First-principles data

tetragonal AgCuHgSiSe₄ in I4̄, Ga_Hg, 1 of 4 replaced; PBEsol; energy of substitution -0.07 eV
Y5NiAu4 in P4/mmm, (101) surface, 13.8 Å film; r²SCAN+rVV10; electron work function 3.55 eV
rock-salt ZrC in Fm-3m, Sb substituting for Zr, 1 in 16; r²SCAN+rVV10 (remark: doubtful: it includes the strain energy of another functional's geometry); energy of substitution 6.54 eV
tetragonal PtNi₂ in I4₁/amd, (001) face, 5.5-Å-thick slab; MEAM (force field); surface energy γ 2.15 J/m2
hexagonal IrCo₅ in P6̄2m; HSE06; computed VBM–CBM gap 0.00 eV
La3AuAl3Si2 in P-62m, (10-10) surface, 6.2 Å film; r2SCAN; mean NN distance 2.801 Å; slab thickness between the outermost nuclei 5.313 Å; shortest interatomic contact 2.603 Å
cubic ordered ZnS₀.₂₅Se₀.₇₅ in P4̄3m, neutral Znᵢ, 32-atom supercell, referenced to the pure elements; HSE06 (remark: doubtful: it includes the strain energy of another functional's geometry); E_f 3.63 eV
orthorhombic Hf₂ScRh₂In₃ in Ama2; vdW-DF-C09 (remark: doubtful: it includes the strain energy of another functional's geometry); formation enthalpy -0.61 eV/atom
LaAg4 in Cmcm; SOGGA; average DOS within approximately ±0.4 eV of the Fermi level 0.574 states/eV per atom
hexagonal CrNi₅ in P6̄2m, (101̄0) face, 3.7-Å-thick slab; HSE06 (remark: doubtful: it includes the strain energy of another functional's geometry); surface energy γ 1.53 J/m2
tetragonal CuO in P4₂/mmc, Au_Cu, 1 of 16 replaced; HISS; average DOS within approximately ±0.4 eV of the Fermi level 0.382 states/eV per atom
tetragonal La₂Mn₂O₃Se₂ in I4/mmm, (100) face, 4.0-Å-thick slab; HSE06 (remark: not the ground state); largest on-site spin moment 4.315 Bohr magnetons